compound & space group & case & theory & remark & result & experimental value \\
\hline
Al2PAs & P3m1 & - & PBE+D3(BJ) & - & lowest zone-centre optic mode frequency (negative when imaginary) 85.55 cm-1 & - \\
AgCrZrTe4 & P2/m & - & SevenNet-l3i5 (machine-learned potential) & - & lowest zone-centre optic mode frequency (negative when imaginary) 25.17 cm-1 & - \\
LiCuHBr & P3m1 & - & PET-MAD-S 1.6 (machine-learned potential) & - & lowest zone-centre optic mode frequency (negative when imaginary) -533.4 cm-1 & - \\
HgTe & P3221 & -1% biaxial strain in the (0001) plane & DFT (PBEsol) & - & lowest zone-centre optic mode frequency (negative when imaginary) 23.55 cm-1 & - \\
1T-SnSe2 & P-3m1 & +5.4% shear strain between [1-100] and [0001] & SevenNet-l3i5+D3(BJ) (machine-learned potential) & - & lowest zone-centre optic mode frequency (negative when imaginary) 106.7 cm-1 & - \\
Pb$_2$SnTiO$_6$ & I4mm & - & SevenNet-0 (machine-learned potential) & - & lowest zone-centre optic mode frequency (negative when imaginary) -70.36 cm-1 & - \\
WC-type niobium nitride & - & at the lattice parameters of WN & MACE-MPA-0 (machine-learned potential) & - & lowest zone-centre optic mode frequency (negative when imaginary) 584.3 cm-1 & - \\
cubic hafnium oxide & - & - & r2SCAN meta-GGA & - & lowest zone-centre optic mode frequency (negative when imaginary) 238.3 cm-1; ⟨ε$_∞$⟩ 4.912; directionally averaged long-wavelength refractive index 2.216; birefringence n$_∥$ − n$_⊥$ relative to the optic axis 0.000 & HfO2 (phase not stated): electronic permittivity 4 (refractive index squared), refractive index 2.08 (at 480 nm) \\
NiPtGeSi & Pmn2$_1$ & - & SevenNet-0 (machine-learned potential) & - & lowest zone-centre optic mode frequency (negative when imaginary) 52.31 cm-1 & - \\
CsKI$_2$ & P-3m1 & - & DFT (PBEsol) & - & lowest zone-centre optic mode frequency (negative when imaginary) 48.75 cm-1 & - \\
AlB$_5$N$_3$P$_3$ & Amm2 & - & GFN1-xTB (tight binding) & doubtful: it relaxed to a cell whose proportions differ from the given one's by over 8% & lowest zone-centre optic mode frequency (negative when imaginary) -264.1 cm-1 & - \\
MnFe$_2$Ni$_5$ & C222 & - & MEAM (force field) & - & lowest zone-centre optic mode frequency (negative when imaginary) 126.5 cm-1 & - \\